According to r2SCAN meta-GGA, AgCu8Hg4Ge3Te8S8 (space group Imm2) has a density of 6.25 g cm⁻³, an energy relative to competing phases of 109 meV/atom, a cohesive energy Ec of 2.97 eV atom⁻¹ and a DOS at EF of 0.39 per eV per atom.
At the r2SCAN+rVV10 level, the (110) face of Ba2MgAl7 intermetallic (space group C222) shows an E_surf of 0.95 J/m².
According to HSE06 hybrid DFT, the silver indium iodide AgIn2I3 (space group Pnma) has a calculated smallest direct band-gap energy Eg,dir of 2.56 eV and a calculated energy gap including spin-orbit interaction of 2.34 eV.
At the r2SCAN+rVV10 level, La5TcSn2 intermetallic (space group Ibam) shows a density of 6.87 g cm⁻³, an energy relative to competing phases of 50 meV/atom, a cohesive energy Ec of 4.91 eV atom⁻¹ and a DOS at EF of 0.55 per eV per atom.
At the r2SCAN+rVV10 level, the (100) face of palladium selenide Pd7Se4 (space group P21212) shows an E_surf of 1.18 J/m².
At the r2SCAN, against HSE06's band edges level, the point defect N_O in X2 phase yttrium orthosilicate shows a donor ionization energy of 4.83 eV, a depth ΔE of the deepest defect level from the closer of Ec and Ev of 2.62 eV, an acceptor level above the VBM of 2.62 eV, a classical carrier capture barrier ΔEb of 1.29 eV and an acceptor PL peak energy of 2.59 eV.
According to HSE06 hybrid DFT, monoclinic double perovskite Sr2DyTaO6 (remark: 4f levels left out) has a calculated smallest direct band-gap energy Eg,dir of 5.56 eV.
At the optB86b-vdW level, tin monoxide (SnO) (space group Cmce) shows a magnetization M of 0.00 μ_B/atom.
At the r2SCAN+rVV10 level, Bi4GeTe7 (space group P-3m1) shows a magnetization M of 0.00 μ_B/atom.
According to HSE06 hybrid DFT, BiSnSe2Br (space group Pnma) has a calculated E_gap of 1.37 eV.
According to r2SCAN meta-GGA, the (02-3) face of yttrium bismuth scandium oxide Y8BiSc7O24 (space group P-1) has an E_surf of 1.19 J/m².
At the r2SCAN+rVV10 level, the (100) surface of Ga3Ru(NO2)4(NO3)16 (space group C2) (remark: may be polar) shows an E_surf of 0.27 J/m².
According to r2SCAN+U, Cr(SO4)F (space group C2/c) has a bulk modulus B of 74 GPa.
According to HSE06 hybrid DFT, sodium orthotitanate (Na4TiO4) (space group P-1) has a calculated smallest direct band-gap energy Eg,dir of 5.04 eV.
In the lab, AgGaS2 (I-42d) shows a band gap of 2.6 eV. At the HSE06 hybrid DFT level, chalcopyrite AgGaS2 (space group I-42d) shows a calculated smallest direct band-gap energy Eg,dir of 2.29 eV.
At the r2SCAN meta-GGA level, the lanthanum niobium oxide La5Nb2O12 (space group C2/m) shows a density of 5.99 g cm⁻³, an energy relative to competing phases of 13 meV/atom and a cohesive energy Ec of 7.03 eV atom⁻¹.
According to r2SCAN+rVV10, AgGaTeSe (space group I212121) has a bulk modulus B of 52 GPa.
At the the study of doping limits (r2SCAN, against HSE06's band edges) level, barium phosphate (Ba3(PO4)2) (space group R-3m) shows a depth of the n-type pinning level below the bottom of the conduction band of 1.72 eV and a p-type dopability limit above the valence band edge of 0.81 eV.
According to r2SCAN+rVV10, Bi4Cu4Se9 (space group Pnma) has an average volume per atom of 23.9 Å³/atom.
At the r2SCAN meta-GGA level, the (10-14) face of cesium yttrium selenide CsYSe2 (space group R-3m) shows an E_surf of 0.31 J/m².
At the r2SCAN meta-GGA level, Ba2Zr3WF20 (space group P1) shows a rigidity modulus of 17 GPa and a tensile modulus of 44 GPa.
In experiments on YSi2 (P6/mmm), the density is 4.265 g/cm³ (hexagonal, X-ray). At the GGA-PBEsol level, hexagonal yttrium disilicide shows a density of 4.32 g cm⁻³, an energy relative to competing phases of 80 meV/atom and a DOS at EF of 0.67 per eV per atom.
At the r2SCAN meta-GGA level, the (01-12) face of zirconium iron nickel antimonide Zr2FeNiSb2 (space group R3m) (without spin polarization) (remark: may be polar) shows an E_surf of 1.79 J/m².
According to r2SCAN meta-GGA, the (131) surface of Hf5Zr5Ga6 (space group Amm2) has an E_surf of 2.00 J/m².